Simulation summary

| compound | space group | method | R(450 nm) [%] | R(550 nm) [%] | R(633 nm) [%] | R(650 nm) [%] |
|---|---|---|---|---|---|---|
| orthorhombic La3Si2 | #71 | DFT (r2SCAN) | 46 | 48 | 52 | 53 |
| Y2Ni3Ru | R-3m | DFT (r2SCAN) | 55 | 58 | 60 | 60 |
| tetragonal Zr2Cu3 | #129 | DFT (r2SCAN) | 54 | 55 | 55 | 55 |
| monoclinic AgS4 | #12 | r²SCAN+rVV10 | 20 | 24 | 21 | 20 |
| monoclinic Mg3Ag4Zn2 | #12 | DFT (r2SCAN) | 63 | 55 | 53 | 62 |
| rhombohedral CuInO3 | #160 | DFT (r2SCAN) | 29 | 28 | 25 | 26 |
| cubic YTi2Al20 | #227 | DFT (r2SCAN) | 68 | 71 | 72 | 72 |
| tetragonal Sr3LaPd4 | #123 | DFT (r2SCAN) | 45 | 54 | 58 | 58 |